Formula  Symmetry  Case  measured  Method  Remark  Calculated energy gap [eV]
intermetallic SrAg₂Al  R3̄m  -  -  HSE12s  -  0.00
MgCoGe (magnesium cobalt germanide)  P4/nmm  +1.5% (001) biaxial strain  -  hybrid DFT (HSE06)  -  0.00
Ga₂AlN₂P  Imm2  +1.5% (100) biaxial strain  -  TASK  -  0.79
intermetallic CaBi  P6₃/mmc  +1.6% equibiaxial strain in (0001), other strain components zero  -  hybrid DFT (HSE06)  doubtful: the k-points may have missed a band edge, or a crossing of bands  0.20
AuCuIn2Se4  I-4  -  -  HISS+SOC  -  0.79
BiAsTe₂S  P2/m  lattice fixed to that of BiSbTe₂S  -  HSE03  -  0.56
ordered Sc₀.₅In₀.₂₅Ga₀.₂₅N  Cmmm  +1.2% (100) biaxial strain  -  hybrid DFT (HSE06)  -  1.32
ordered Al₀.₇₅In₀.₂₅As  P4̄3m  pressure: 3 GPa  -  mTASK  -  2.52
Mg3HgSe4  Cmmm  -  -  hybrid DFT (HSE06)  -  0.45
Mg₂LaYSc₂Pt₄  C222  -  -  hybrid DFT (HSE06)  -  0.00
Bi₂In₂S₅O  P1  -2.25% (010) biaxial strain  -  AM05  -  1.14
Cs₂O (cesium oxide)  Fm3̄m  -  Cs2O (R-3m): band gap 2.0 eV (n-type)  TASK  -  3.38
intermetallic NiPd₂In₃  P3̄m1  lattice fixed to that of Pd₂PtIn₃  -  hybrid DFT (HSE06)  -  0.00
intermetallic NbRh₅  Cmmm  -  -  HISS  -  0.00
ordered AgAlSe₀.₅S₁.₅  C2  -  -  DFT-LDA  -  1.56
B₂AsSb  P4̄m2  +1.5% shear deformation between [100] and [001]  -  DFT (r2SCAN)  -  0.94
GaPOS₃  P1  +2.4% strain applied along the [001] axis  -  evGW@r²SCAN  -  5.45
BeHg₃S₄ (beryllium mercury sulfide)  I4̄2m  -  -  hybrid DFT (HSE06)  -  1.39
intermetallic V₉Ti₂Re  Cmmm  +1% (010) biaxial strain  -  HSE03  -  0.00
C₃Si₇  I4̄m2  -  -  hybrid DFT (HSE06)  -  0.00
BaAgAuTe₂ (barium silver gold telluride)  Cmme  -  -  optPBE-vdW  -  0.62
Ca₂BiTaO₆ (calcium bismuth tantalum oxide)  R3̄  -  -  DFT (r2SCAN)  -  2.74
Ti2InAl  I-4m2  -  -  hybrid DFT (HSE06)  -  0.00
HfNbC (hafnium niobium carbide)  R3m  lattice fixed to that of TiNbC  -  optB88-vdW  -  0.00
LiYS2  R3m  -  -  DFT (PBEsol)  -  1.81
Ag2SnGeCl6  R3  -  -  WC  -  2.57
ordered Hf₀.₅Ti₀.₅S₂  Pmn2₁  -  -  WC  -  0.33
Mn3W3Si2  R32  -  -  hybrid DFT (HSE06)  -  0.00
MgInBr₃ (magnesium indium bromide)  Pm3̄m  -  -  DFT (PBEsol)  -  2.88
As5P3  P3m1  +3% uniaxial strain along [11-20]  -  r²SCAN+D3(BJ)  -  0.00
NiPtF6  R-3  -1.5% biaxial strain in the (10-10) plane  -  PBEsol+U  -  2.18
FrK₃I₄ (francium potassium iodide)  Cmmm  -  -  hybrid DFT (HSE06)  -  4.64